DFT results

1. reaction Ir(hfac)(CO)2(g) + CH3OH(g) + 7/2 O2(g) → Ir(s) + 3 CF2O(g) + 3 CO2(g) + 2 CO(g) + 3/2 H2(g) + H2O(g), hfac: hexafluoroacetylacetonate: rev-vdW-DF2 (remark: this method missed its lab check, putting depositions too far uphill) electronic reaction energy -12.58 eV, reaction free energy with each gas at 1 bar (200 °C) -16.48 eV, reaction free energy with each gas at 1 bar (300 °C) -17.19 eV, reaction free energy with each gas at 1 bar (400 °C) -17.91 eV
2. reaction Ni(EtCp)2(g) + 5/3 (CH3)2NNH2(g) → Ni(s) + 7 C2H4(g) + 10/3 HCN(g): optB88-vdW//rev-vdW-DF2 (remark: this method missed its lab check, putting depositions too far uphill) electronic reaction energy 5.85 eV, reaction free energy with each gas at 1 bar (200 °C) -0.89 eV, reaction free energy with each gas at 1 bar (300 °C) -2.13 eV, reaction free energy with each gas at 1 bar (400 °C) -3.36 eV
3. the reaction Rh(C2H4)2(acac)(g) + 43/6 O3(g) → Rh(s) + 7 CO2(g) + 2 CO(g) + 15/2 H2O(g), acac: acetylacetonate: r²SCAN+rVV10//rev-vdW-DF2 (remark: this method missed its lab check, putting depositions too far uphill) electronic reaction energy -55.07 eV, reaction free energy with each gas at 1 bar (200 °C) -60.61 eV, reaction free energy with each gas at 1 bar (300 °C) -61.79 eV, reaction free energy with each gas at 1 bar (400 °C) -62.95 eV
4. reaction Co(acac)2(g) + CH3CH2OH(g) → Co(s) + CH3CHO(g) + 4 C2H4(g) + 2 CO2(g), acac: acetylacetonate: rev-vdW-DF2 (remark: this method missed its lab check, putting depositions too far uphill) electronic reaction energy 2.88 eV, reaction free energy with each gas at 1 bar (200 °C) -1.28 eV, reaction free energy with each gas at 1 bar (300 °C) -2.06 eV, reaction free energy with each gas at 1 bar (400 °C) -2.83 eV
5. the reaction TiI4(g) + 6 SiH3Cl(g) → TiSi2(s) + SiI4(g) + 3 SiH2Cl2(g) + 6 H2(g): r²SCAN+rVV10//rev-vdW-DF2 (remark: this method missed its lab check, putting depositions too far uphill) electronic reaction energy -0.27 eV, reaction free energy with each gas at 1 bar (200 °C) -1.64 eV, reaction free energy with each gas at 1 bar (300 °C) -1.89 eV, reaction free energy with each gas at 1 bar (400 °C) -2.15 eV
6. reaction Mo(N(CH3)2)4(g) + 5 NH3(g) → MoN(s) + 8 HCN(g) + 31/2 H2(g): r²SCAN+rVV10//rev-vdW-DF2 (remark: this method missed its lab check, putting depositions too far uphill) electronic reaction energy 18.27 eV, reaction free energy with each gas at 1 bar (200 °C) 3.62 eV, reaction free energy with each gas at 1 bar (300 °C) 1.31 eV, reaction free energy with each gas at 1 bar (400 °C) -1.02 eV
7. the reaction W(CO)6(g) + 6 NH3(g) → W(s) + 6 HCN(g) + 6 H2O(g): RPBE//rev-vdW-DF2 (remark: this method missed its lab check, putting depositions too far uphill) electronic reaction energy 7.30 eV, reaction free energy with each gas at 1 bar (200 °C) 3.26 eV, reaction free energy with each gas at 1 bar (300 °C) 2.52 eV, reaction free energy with each gas at 1 bar (400 °C) 1.78 eV
8. reaction 31 NiCp(NO)(g) + 31 SiHCl3(g) + 105 H2(g) → Ni31Si12(s) + 31 CpH(g) + 19 SiCl2(g) + 55 HCl(g) + 31 NH3(g) + 31 H2O(g): optB88-vdW//rev-vdW-DF2 (remark: this method missed its lab check, putting depositions too far uphill) electronic reaction energy -45.49 eV, reaction free energy with each gas at 1 bar (200 °C) -42.18 eV, reaction free energy with each gas at 1 bar (300 °C) -44.53 eV, reaction free energy with each gas at 1 bar (400 °C) -46.56 eV
9. reaction Cu(hfac)(cod)(g) + 1/2 SiH(CH3)3(g) → Cu(s) + 1/2 Si(CH3)3(OC(CF3)(CHC(CF3)(O)))(g) + 1/2 Hhfac(g) + cod(g), Hhfac: hexafluoroacetylacetone (enol), cod: 1,5-cyclooctadiene, hfac: hexafluoroacetylacetonate: RPBE//rev-vdW-DF2 (remark: this method missed its lab check, putting depositions too far uphill) electronic reaction energy -0.37 eV, reaction free energy with each gas at 1 bar (200 °C) -0.83 eV, reaction free energy with each gas at 1 bar (300 °C) -0.93 eV, reaction free energy with each gas at 1 bar (400 °C) -1.02 eV
10. reaction Ti(N(CH3)2)2Cl2(g) → 1/2 TiN(s) + C(s) + 1/2 TiCl4(g) + 3/4 N2(g) + 3 CH4(g): rev-vdW-DF2 (remark: this method missed its lab check, putting depositions too far uphill) electronic reaction energy -1.68 eV, reaction free energy with each gas at 1 bar (200 °C) -3.88 eV, reaction free energy with each gas at 1 bar (300 °C) -4.27 eV, reaction free energy with each gas at 1 bar (400 °C) -4.66 eV
11. reaction Ru(CH2CHCH2)2(cod)(g) + 4 chd(g) → Ru(s) + 4 cyclo[CH2CH2CH2CH2CHCH](g) + 7/3 C6H6(g), chd: 1,3-cyclohexadiene, cod: 1,5-cyclooctadiene: r²SCAN+rVV10//rev-vdW-DF2 (remark: this method missed its lab check, putting depositions too far uphill) electronic reaction energy -5.22 eV, reaction free energy with each gas at 1 bar (200 °C) -6.06 eV, reaction free energy with each gas at 1 bar (300 °C) -6.24 eV, reaction free energy with each gas at 1 bar (400 °C) -6.42 eV
12. reaction 1/14 Mo5Si3(s) + SiH2Cl2(g) → 5/14 MoSi2(s) + 1/2 SiCl4(g) + H2(g): rev-vdW-DF2 (remark: not checked against measurements) electronic reaction energy -0.37 eV, reaction free energy with each gas at 1 bar (200 °C) -0.54 eV, reaction free energy with each gas at 1 bar (300 °C) -0.57 eV, reaction free energy with each gas at 1 bar (400 °C) -0.60 eV
13. reaction NiCp(NO)(g) + 12/5 SiH2Cl2(g) → NiSi(s) + 4/5 CpH(g) + 7/5 SiCl2(g) + CO(g) + 2 HCl(g) + NH3(g): optB88-vdW//rev-vdW-DF2 (remark: this method missed its lab check, putting depositions too far uphill) electronic reaction energy 0.85 eV, reaction free energy with each gas at 1 bar (200 °C) -1.08 eV, reaction free energy with each gas at 1 bar (300 °C) -1.49 eV, reaction free energy with each gas at 1 bar (400 °C) -1.89 eV
14. reaction 2 MoOCl4(g) + 3 H2(g) → Mo(s) + MoO2Cl2(g) + 6 HCl(g): rev-vdW-DF2 (remark: this method missed its lab check, putting depositions too far uphill) electronic reaction energy 1.09 eV, reaction free energy with each gas at 1 bar (200 °C) -0.42 eV, reaction free energy with each gas at 1 bar (300 °C) -0.74 eV, reaction free energy with each gas at 1 bar (400 °C) -1.04 eV
15. reaction Cu(hfac)(cod)(g) + 3/2 [AlCl3]2(g) + 7/2 H2(g) → CuAl2(s) + Al(hfac)Cl2(g) + cod(g) + 7 HCl(g), cod: 1,5-cyclooctadiene, hfac: hexafluoroacetylacetonate: optB88-vdW//rev-vdW-DF2 (remark: this method missed its lab check, putting depositions too far uphill) electronic reaction energy 7.09 eV, reaction free energy with each gas at 1 bar (200 °C) 4.83 eV, reaction free energy with each gas at 1 bar (300 °C) 4.37 eV, reaction free energy with each gas at 1 bar (400 °C) 3.92 eV
16. reaction Zr(CH3O)(MeCp)2(CH3)(g) + 3 Al(CH3)3(g) → ZrAl3(s) + 11/3 cyclo[C(CH2)CHCHCHCH](g) + CO(g) + 25/2 H2(g): rev-vdW-DF2 (remark: this method missed its lab check, putting depositions too far uphill) electronic reaction energy 12.31 eV, reaction free energy with each gas at 1 bar (200 °C) 3.28 eV, reaction free energy with each gas at 1 bar (300 °C) 1.87 eV, reaction free energy with each gas at 1 bar (400 °C) 0.44 eV
17. the reaction Ti(CH3)2Cp2(g) + 6 Al(CH3)2Cl(g) + 13/2 H2(g) → Al3Ti(s) + 3 Al(CH3)Cl2(g) + 2 CpH(g) + 11 CH4(g): RPBE//rev-vdW-DF2 (remark: this method missed its lab check, putting depositions too far uphill) electronic reaction energy -7.66 eV, reaction free energy with each gas at 1 bar (200 °C) -7.41 eV, reaction free energy with each gas at 1 bar (300 °C) -7.55 eV, reaction free energy with each gas at 1 bar (400 °C) -7.66 eV
18. the reaction ZrCl4(g) + 4 SiH2Cl2(g) → ZrSi2(s) + 2 SiCl2(g) + 8 HCl(g): optB88-vdW//rev-vdW-DF2 (remark: this method missed its lab check, putting depositions too far uphill) electronic reaction energy 9.74 eV, reaction free energy with each gas at 1 bar (200 °C) 6.46 eV, reaction free energy with each gas at 1 bar (300 °C) 5.82 eV, reaction free energy with each gas at 1 bar (400 °C) 5.19 eV